Compound  Symmetry  System  Theory  Volume [Å³/atom]
Mg5ZnO6  P31m, trigonal  +1% biaxial strain parallel to (10-10)  r2SCAN  11.9